Q: What does PW6B95-D3(BJ)//ωB97X-D3(BJ) give for the gas-phase abstraction SiH(N(CH3)2)3 + OH → Si(N(CH3)2)3 + H2O (remark: the same calculation in ωB97M-V missed its lab check on activation energies)?
A: The H(TS) − H(separated reactants) at 298 K on the doublet (S = 1/2) surface is -23.7 kJ/mol.

Task: estimate the DFT (PBEsol) result for Cl at the asymmetric 35.4° grain boundary (1 -4 1)/(-11 -4 5) (Σ27) in L12 Al3Sc (lowest arrangement found, 1.88 solute atoms per nm²) (remark: not checked against measurements; the solute changed the boundary's structure; a lower structure may exist).
Answer: avg. per-solute segregation energy (ref. ground-state site in bulk Al₃Sc, negative = attractive) -4.28 eV

Q: What does PBE0-D3(BJ)//ωB97X-D3(BJ) give for the pre-reaction adduct MoOF₄·SiH₃OH that goes on to form Mo(OSiH₃)(OH)F₄ in the gas phase (singlet; second reactant: a molecular model of a lone silanol, in its smallest model; surface modeled: silica) (remark: not checked against measurements)?
A: The enthalpy relative to the separated reactants at 298 K is -57.9 kJ/mol.

Task: estimate the LAK + Boltzmann transport with a constant relaxation time result for L12 Rh₃Nb (r2SCAN-relaxed structure) (remark: the same calculation in r2SCAN missed its lab check on Hall coefficients for a constant mean free path).
Answer: ordinary low-field Hall coefficient RH at 295 K (negative for electrons) 2.92 ×10⁻¹⁰ m³/C

Task: estimate the transition-state theory on optB88-vdW//r2SCAN+rVV10 (no better than guessing on published processes) result for the initial uptake of tricarbonyl(trimethylenemethane)ruthenium after the inhibitor 3-hexyne (100 Pa; a full layer wherever it stays) on bare Ru(0001) as against amorphous SiO₂ with 4.1 × 10¹⁴ OH/cm² (p_precursor = 10 Pa) (remark: r2SCAN+rVV10 missed its lab check on sticking probabilities; first steps on ideal surfaces, not a film's selectivity; one patch of a glass that a learned potential made; the reference surface relaxed to a lower form; the slab has a lower form; this approach missed its lab check on selectivity; uptake on Ru(0001) is rough).
Answer: log10 of the relative uptake rate on Ru(0001) versus SiO₂ at 150 °C -17.3

Q: What does r2SCAN+rVV10 give for Hf(NMe2)4 adsorbed on hydroxylated bixbyite In2O3(111), with 3.4 bridging OH per nm² (coverage 0.56 per nm², reacted: HfC8H25N4 (with H from the surface, on In and O)) (remark: not checked against measurements; other products may be lower)?
A: The reactive adsorption energy relative to the gas-phase molecule (negative = exothermic) is -2.71 eV.

Task: estimate the HSE06 hybrid DFT result for the intralayer interstitial Mo_i in free-standing Janus 2H MoSSe monolayer (remark: the same atoms are lower as another defect; such values missed their lab check).
Answer: (−1/0) charge transition level above the VBM 1.93 eV, (−1/0) charge transition level below the CBM 0.17 eV, CTL (0/-1) w.r.t. vacuum -4.13 eV, (−2/−1) charge transition level above the VBM 2.34 eV, (−2/−1) charge transition level below the CBM -0.23 eV and CTL (-1/-2) w.r.t. vacuum -3.73 eV

Q: What does ωB97M-V//ωB97X-D3(BJ) give for the gas-phase dissociation NtBu → tBu + N (parent molecule: tert-butylnitrene) (remark: not checked against measurements)?
A: The 0 K bond dissociation energy is 3.11 eV.

Q: What does PBE0-D3(BJ) give for the gas-phase reaction PtCp2 → PtCp + Cp?
A: The shortest Pt-C bond to the ligand that leaves, measured in the reactant before dissociation is 2.103 angstrom, the largest Pt-C separation between the centre and the leaving ligand in the reactant is 2.766 angstrom, the total Wiberg-Mayer bond index to the leaving ligand is 1.18, the net charge on the dissociating ligand in the undissociated reactant from Bader analysis is -0.14 e and the ΔE_elec for dissociation into unrelaxed fragments is 401 kJ/mol.

Task: estimate the r2SCAN+rVV10 result for the reaction MoCl5 → MoCl4* + Cl* at a full inhibitor layer of butanethiol (bound by BuSH + OH* → C4H9S* + H2O; 2.7 per nm²) on OH-terminated amorphous TiO₂ (4.1 OH nm⁻²) (1.46 nm² periodic slab model) (remark: not checked against measurements; one patch of a glass that a learned potential made).
Answer: ΔE_rxn (separated reactants → adsorbed products) -0.94 eV

Task: estimate the scalar-relativistic PBE0 result for an isolated Cl⁰–Ba⁰ atom pair (lowest-lying state found, measured from the free-atom dissociation limit) (remark: not checked against measurements).
Answer: interaction energy at a separation of 2 Å -0.324 eV and interaction energy at a separation of 2.2 Å -3.119 eV

Task: estimate the RPBE ΔSCF on r2SCAN+rVV10 geometries result for an O atom (bonded to 3 Mo of the surface) of reacted SOCl2 (split into S (on Mo), O (on Mo) and 2 × Cl (on Mo)) on uncovered (110) face of molybdenum (surface coverage 0.89 nm⁻²) (remark: not checked against measurements; other products may be lower).
Answer: BE(O 1s) + Φ(adsorbate-free surface) − BE(O 1s, O bonded to S in SOCl₂ gas) -4.29 eV

Q: What does DFT (PBEsol) give for the polar Pca2₁ phase of ZrO₂ with 12.5 cat.% Ce ((111) film, biaxial strain ε = +2%, one quasi-random cation arrangement in a Zr₂₈Ce₄O₆₄ cell) (remark: not checked against measurements)?
A: The mean strain-clamped static permittivity, electronic plus ionic is 32.8, the ε⊥ (static, normal to the film plane, fixed strain) is 31.2, the direction-averaged optical permittivity is 5.82, the εa at fixed strain (static, long axis) is 26.0, the strain-clamped static dielectric constant εbb is 34.7 and the static relative permittivity εr along the polar c-axis at constant strain is 37.6.

Task: estimate the HSE06 on r2SCAN geometries result for an O atom (bonded to 1 In and 2 Zn; 1.61 Å from the defect) at an O vacancy holding two H (charge +2; as one H on metal and a hydroxyl; the missing O was bonded to 2 In and 1 Ga; nearest metals Ga at 1.7 Å, In at 2.1 Å, Zn at 3.2 Å, In at 3.3 Å and Zn at 3.4 Å) in amorphous phase of In-Ga-Zn-O with 5:1:6 cation stoichiometry (remark: such values missed their lab check; a learned potential made the glass).
Answer: ¹⁷O quadrupole coupling constant (C_Q) 3.38 MHz

Q: What does r2SCAN+rVV10 give for wurtzite Al₀.₆₇Sc₀.₃₃N carrying Zn on the cation sublattice at 8.33% site occupancy and O on the anion sublattice at 8.33% site occupancy (fully relaxed Al₂₈Sc₁₆Zn₄N₄₄O₄ supercell, one special quasi-random structure)?
A: The mean in-plane Born effective charge of Al (plane normal to c) is 2.64 e, the mean Z*33 of Al (3 ∥ c) is 2.76 e, the mean in-plane Born effective charge of Sc (plane normal to c) is 3.04 e, the mean Z*33 of Sc (3 ∥ c) is 3.40 e, the mean in-plane Born effective charge of Zn (plane normal to c) is 1.88 e and the mean Z*33 of Zn (3 ∥ c) is 1.93 e.

Task: estimate the ωB97M-V/SMD//B3LYP-D4 result for the second transition state in the aqueous cleavage of the Si-N bond of Si(NHSiH3)2(NH2)-NHSiH3 (a cluster model of silicon nitride) by HF (3 further explicit waters, etchant at 1 mol/L, associative path; at this point: 2 H transfers).
Answer: Si(central)–N(leaving) Wiberg index 0.51, net atomic charge of the silicon centre from intrinsic atomic orbitals 1.75 e and intrinsic atomic orbital (IAO) charge of the departing nitrogen -0.95 e

Q: What does rev-vdW-DF2//r2SCAN+rVV10 give for the reaction Si2H6(g) → Si2H5* + H* (dissociative adsorption; Si2H5 goes to the Sb atom and H to the Si atom) at the two atoms of one dimer (bare Si and bare Sb) on clean Si(001)-(2×1) (2.36 nm² simulation cell) (remark: r2SCAN+rVV10 missed its lab check on barriers; the saddle covers only part of the step)?
A: The activation barrier relative to the adsorbed state is 0.31 eV and the ΔETS with reactants at infinite separation as reference is -0.29 eV.

Task: estimate the r2SCAN-D4//PBE0-D3(BJ) result for the gas-phase reaction Rh(allyl)3 + H2 → Rh(allyl)2H + propene (remark: not checked against measurements; oxidative addition wasn't searched).
Answer: enthalpy of activation at 298 K (one step, relative to separated reactants) 94.4 kJ/mol

Task: estimate the rev-vdW-DF2 result for the elementary step AlH(CH₃)₂* → AlH(CH₃)* + CH₃* over the Al termination of θ-CuAl₂(001) in the presence of 2.2 preadsorbed acac ligands per nm² (1.83 nm² cell, acac: acetylacetonate) (remark: this method puts whole depositions too far uphill; the surface itself rearranges; the layer rearranges into a lower form than its reference; the layer rearranges into a higher form than its reference, and a lower one may exist; the layer has a lower arrangement that the search missed).
Answer: reaction energy with each species adsorbed separately -0.36 eV

Task: estimate the LC-ωPBE-D3(BJ)/SMD//B3LYP-D4 result for the aqueous cleavage of the Ge-O bond of GeF3-OSiH3 (a cluster model of SiGe's oxide) by HF2⁻ (3 further explicit waters, etchant at 1 mol/L, associative path) (remark: this method missed its lab check).
Answer: ΔG‡ at 25 °C (maximum rise in G from the reactants or any prior minimum) 48.8 kJ/mol and per-bond log10 TST rate (rate in s⁻¹) for 1 M etchant at T = 25 °C 4.2

Q: What does rev-vdW-DF2//r2SCAN+rVV10 give for the reaction MoO2Cl2 → MoO2Cl* + Cl* at a full inhibitor layer of aniline (bound by aniline + OH* → C6H6N* + H2O; 4.3 per nm²), less one molecule per cell, on OH-terminated amorphous InGaZnO₄ (6.9 OH nm⁻²) (1.16 nm² periodic slab model) (remark: not checked against measurements; one patch of a glass that a learned potential made; the slab has a lower form)?
A: The ΔE‡ relative to the separated reactants is 0.22 eV, the activation energy from the adsorbed state is 1.03 eV and the ΔE_rxn (separated reactants → adsorbed products) is -0.38 eV.

Q: What does optB88-vdW//r2SCAN+rVV10 give for MoO2Cl2 adsorbed on a full inhibitor layer of pinacolborane (bound by HBpin + H* → BC6H12O2* + H2; 2.8 per nm²) on OH-terminated amorphous SiO₂ (4.1 OH nm⁻²) (1.45 nm² periodic slab model) (remark: not checked against measurements; one patch of a glass that a learned potential made; the reference layer relaxed to a lower form; the slab has a lower form)?
A: The adsorption energy for molecular (undissociated) adsorption, negative if favorable is -0.60 eV.

Task: estimate the r2SCAN+rVV10//rev-vdW-DF2 result for the SiClF* → SiCl* + F* step on the Si-terminated IrSi(011) slab (axes b < a < c) (remark: not checked against measurements).
Answer: reaction energy with each species adsorbed separately 0.09 eV

Task: estimate the ωB97M-V/SMD//B3LYP-D4 with 12 explicit outer waters result for the aqueous-phase conversion of [In(H₂O)₆]³⁺ to [In(C₃H₆NO₂)(H₂O)₄]²⁺ by uptake of C₃H₆NO₂⁻ and loss of 2 H₂O (ligand, in any protonation state: L-alaninate) (remark: this method missed its lab check; the method's mean absolute error on like measurements is 1.8 log units).
Answer: decadic logarithm of the complexation constant at 25 °C 8.2 and standard Gibbs energy of reaction (ΔrG°) at 25 °C -47.0 kJ/mol